First-principles data

transfer of one CH$_{3}$ group from adsorbed Al(Me-amd)(CH$_{3}$)$_{2}$ to the Al/Ru-terminated RuAl(110) surface to leave adsorbed Al(Me-amd)(CH$_{3}$), Me-amd: N,N'-dimethylacetamidinate
functional: rev-vdW-DF2
d$_{TS}$(Al-C), breaking bond: 2.44 Å
ν‡ (magnitude of the imaginary frequency, fixed slab): 94 1/cm
Bader charge on the adsorbate in the transition state (net): 0.04 e
ΔE$_{ZPE}$‡ for the forward reaction: -0.04 eV

reaction Al(CH3CH(CH2)CH3)(N(CH3)2)* → Al(N(CH3)2)* + CH3CH(CH2)CH3* on Al-terminated D023-ZrAl3(110)
functional: rev-vdW-DF2
d$_{TS}$(Al-C), breaking bond: 2.42 Å
ν‡ (magnitude of the imaginary frequency, fixed slab): 120 1/cm
Bader charge on the adsorbate in the transition state (net): -0.91 e
ΔE$_{ZPE}$‡ for the forward reaction: -0.05 eV

dissociation of Al(CH$_{3}$)$_{2}$Cl* into Al(CH$_{3}$)Cl* and CH$_{3}$* on the Al/Sc-terminated Al$_{3}$Sc(111) surface precovered with 10.3 Sc atoms per nm², 1.16 nm² of surface per periodic cell
functional: rev-vdW-DF2
remark: the barrier may be too high, as the path starts above the reactants' lowest state
d$_{TS}$(Al-C), breaking bond: 2.48 Å
ν‡ (magnitude of the imaginary frequency, fixed slab): 133 1/cm
Bader charge on the adsorbate in the transition state (net): -1.88 e
ΔE$_{ZPE}$‡ for the forward reaction: -0.06 eV

reaction Al(CH$_{3}$CH(CH$_{2}$)CH$_{3}$)* + H* → Al* + CH$_{3}$CH(CH$_{3}$)CH$_{3}$* on Al-terminated NiAl(100)
functional: rev-vdW-DF2
d$_{TS}$(Al-C), breaking bond: 2.22 Å
transition-state C–H distance for the bond being formed: 1.55 Å
ν‡ (magnitude of the imaginary frequency, fixed slab): 1400 1/cm
Bader charge on the adsorbate in the transition state (net): -0.37 e
ΔE$_{ZPE}$‡ for the forward reaction: -0.03 eV

the reaction Al(CH3)2Cl2* + Cu* → Al(CH3)Cl2* + Cu(CH3)* on Al/Cu-terminated θ-CuAl2(101)
functional: rev-vdW-DF2
remark: a lower path, on which other bonds change too, may exist
d$_{TS}$(Al-C), breaking bond: 3.60 Å
transition-state C–Cu distance for the bond being formed: 1.99 Å
ν‡ (magnitude of the imaginary frequency, fixed slab): 55 1/cm
Bader charge on the adsorbate in the transition state (net): -1.06 e
ΔE$_{ZPE}$‡ for the forward reaction: -0.01 eV

AlH(CH$_{3}$)$_{2}$* dissociation to AlH(CH$_{3}$)* and CH$_{3}$* on Al–Co-terminated CoAl(110) with an adlayer of 14.3 Al atoms nm⁻², 0.91 nm² of surface per periodic cell
functional: rev-vdW-DF2
d$_{TS}$(Al-C), breaking bond: 2.65 Å
ν‡ (magnitude of the imaginary frequency, fixed slab): 67 1/cm
ΔE$_{ZPE}$‡ for the forward reaction: -0.01 eV